{"compound": "3C-SiC", "space_group": "F4̄3m", "system": "S_C, q = +1, S = 1/2, n_def = 1 × 10²⁰ cm⁻³, no scattering by free electrons or holes", "method": "PBEsol (partly with r²SCAN force constants) + T-matrix and Boltzmann transport", "remark": "the same calculation in r2SCAN missed its lab check on dopants that give free carriers; leaves out scattering by the defect's spin or reorientation; may not be converged in the phonon mesh", "κL (300 K, defect mass perturbation only) [W/m·K]": 373}